CrSnF₇ in P2/c, monoclinic by r²SCAN+U+rVV10 -> volume 11.3 Å³/atom
BiI2F in P-3m1 by hybrid DFT (HSE06) -> calculated least direct gap 2.34 eV, calculated band gap with spin-orbit coupling 0.76 eV
YNbF₆ in P2₁/m, monoclinic by r²SCAN+rVV10 -> magnetic moment 0.00 μB/atom
orthorhombic SrCuO₂ by DFT (r2SCAN) -> largest atomic moment 0.50 μB, magnetisation 0.00 T, lead of parallel spins over the best other order -87.1 meV per magnetic atom
MnZrO3 in Pnma by PBEsol+DMFT at 600 K, paramagnetic -> largest instantaneous local moment along one axis by DMFT 4.86 μB, paramagnet's largest lasting local moment along one axis by DMFT 4.85 μB, gap of the paramagnet by DMFT 4.2 eV
Y₂SiI₂ in P3̄m1, trigonal, (0001) face by DFT (r2SCAN) -> surface energy 0.02 J/m2
In₂Ge in P4̄m2, tetragonal by DFT (r2SCAN) -> density 6.58 g/cm³, cohesive energy 2.87 eV/atom, states at Fermi level 0.34 per eV per atom
Ca₃LaGaSb₄ in P2₁/c, monoclinic by DFT (r2SCAN) -> volume 31.3 Å³/atom